First-principles data

| Formula | Space group | Functional | Result |
|---|---|---|---|
| SnNi$_6$TeSe | I4mm | DFT-r2SCAN | site moments (Se) 0.03 μB |
| Pd$_3$Rh$_2$Y | Cmmm | DFT-r2SCAN | elastic constant (C11) 262 GPa; elastic constant (C12) 134 GPa; elastic constant (C13) 120 GPa; elastic constant (C22) 259 GPa; elastic constant (C23) 98.6 GPa; elastic constant (C33) 312 GPa |
| RuMnV | P3m1 | DFT-r2SCAN | nearest neighbours (Mn–Ru) 2.56 Å; nearest neighbours (V–Mn) 2.56 Å; nearest neighbours (V–Ru) 2.57 Å |
| FeMnBaAs$_2$ | I$\bar{4}$m2 | DFT-r2SCAN | bulk over shear modulus 1.70; longitudinal sound speed 4.03 km/s; transverse sound speed 2.31 km/s; mean sound speed 2.57 km/s; Debye temperature 271 K; minimum lattice thermal conductivity 0.61 W/(m K) |
| UCs$_3$Cl$_6$ | P2$_1$/c | r²SCAN+U | mean electron mass 0.66 electron masses |
| CaNF | C2/m | DFT-r2SCAN | electrons per atom (filled shells, N 2p) 3.8; band centre from the valence band top (filled shells, N 2p) -4.95 eV; electrons per atom (filled shells, F 2p) 5.8; band centre from the valence band top (filled shells, F 2p) -6.28 eV |
| SnGaIr$_2$Sr | P4/nmm | DFT-r2SCAN | energy of formation -0.57 eV per atom |
| TiBeRbSe$_3$ | P2$_1$/m | r²SCAN+rVV10 | spin polarisation of current 100 % |
| NiSb$_2$F$_{12}$ | P$\bar{1}$ | r²SCAN+U+rVV10 | elastic constant (C24) 1.5 GPa; elastic constant (C25) -0.8 GPa; elastic constant (C26) 0.5 GPa; elastic constant (C34) -0.2 GPa; elastic constant (C35) -2.4 GPa; elastic constant (C36) 1.3 GPa |
| C14H12CdO8S | P2/c | r²SCAN+rVV10 | nearest neighbours (H–O) 0.98 Å; nearest neighbours (H–C) 1.08 Å; nearest neighbours (C–O) 1.26 Å; nearest neighbours (C–C) 1.38 Å; nearest neighbours (O–S) 1.44 Å; nearest neighbours (Cd–O) 2.20 Å |
| YDy$_2$K$_3$Te$_6$ | C2/m | r²SCAN+rVV10 | mean electron mass 0.48 electron masses |
| Rb$_2$CsAt$_3$ | P$\bar{3}$m1 | r²SCAN+rVV10 | energy of formation -1.53 eV per atom |
| SrAgGaSn2 | I-4m2 | DFT-r2SCAN | interband ε2 (3 eV) 17; interband ε2 (5 eV) 4.7 |
| YbMnCoGe2 | I-4m2 | DFT-HSE06 | computed band gap 0.00 eV |
| GaCo$_2$La | R$\bar{3}$m | DFT-r2SCAN | states at the Fermi level 0.46 per eV per atom |
| Ti5InGa3 | P63/mcm | DFT-r2SCAN | energy of formation -0.38 eV per atom |
| KClF6 | R-3 | DFT-r2SCAN | bulk modulus 20 GPa |
| CuC$_{10}$O$_2$N$_2$H$_8$S$_2$ | P$\bar{1}$ | r²SCAN+rVV10 | site moments (Cu) 0.56 μB; site moments (O) 0.07 μB; site moments (S) 0.04 μB |
| GaCo$_4$Ti$_5$ | P4/mmm | r²SCAN + SOC | spin magnetisation 0.40 T |
| C$_{12}$H$_{16}$Br$_2$CuN$_8$ | C2/c | DFT-HSE06 | sizes of the largest moments within atomic spheres (Cu) 0.72 μB |
| BiSbO4 | Cmcm | r²SCAN shifted to the HSE06 gap | refractive index at 589 nm (along a) 2.20; refractive index at 589 nm (along b) 2.13; refractive index at 589 nm (along c) 2.21 |
| FeBPO4(OH)2 | P3221 | r²SCAN+U | nearest neighbours (H–O) 0.97 Å; nearest neighbours (B–O) 1.45 Å; nearest neighbours (P–O) 1.52 Å; nearest neighbours (Fe–O) 2.10 Å |
| Rb3NI | P-1 | DFT-HSE06 | computed band gap 0.00 eV |
| C$_{13}$H$_{16}$AuCl$_3$N$_2$ | P$\bar{1}$ | r²SCAN+rVV10 | mean Bader basin volume (N) 10.7 Å³; mean Bader basin volume (H) 6.2 Å³; mean Bader basin volume (Au) 28.6 Å³; mean Bader basin volume (C) 10.0 Å³; mean Bader basin volume (Cl) 29.2 Å³ |
| PtRbF$_6$ | P$\bar{1}$ | DFT-r2SCAN | field gradient Vzz (Rb) -2.24 ×10²¹ V/m²; field gradient's asymmetry (Rb) 0.75; quadrupole coupling size (Rb) 7.24 MHz; highest NQR line (Rb) 3.95 MHz |
| IrNiLa$_2$ | P2$_1$/m | DFT-r2SCAN | nearest neighbours (Ni–Ir) 2.73 Å; nearest neighbours (La–Ir) 2.93 Å |
| Ni$_5$Ge$_2$ | C2/c | DFT-r2SCAN | nearest neighbours (Ni–Ge) 2.34 Å |
| BaCa2Al2Ge2 | Immm | DFT-r2SCAN | nearest neighbours (Al–Ge) 2.55 Å; nearest neighbours (Ca–Ge) 3.07 Å; nearest neighbours (Ba–Al) 3.48 Å |
| IrCr$_2$C | R3m | DFT-r2SCAN | field gradient Vzz (C) 0.43 ×10²¹ V/m²; field gradient's asymmetry (C) 0.29 |
| Hf$_5$S$_8$ | C2/m | DFT-r2SCAN | plasma frequency 2.83 eV; rms Fermi velocity 4.59 ×10⁵ m/s; resistivity times mean free path 29.2 ×10⁻¹⁶ Ω m²; lowest plasma frequency 1.34 eV; highest plasma frequency 3.45 eV; resistivity times mean free path along best axis 19.9 ×10⁻¹⁶ Ω m² |
| Ca$_3$Ba$_2$Si$_7$ | P$\bar{6}$2m | DFT-r2SCAN | interband ε2 (3 eV) 18; interband ε2 (5 eV) 7.9 |
| C13H19ClO3 | P21 | r²SCAN+rVV10 | mean electron mass 38.00 electron masses |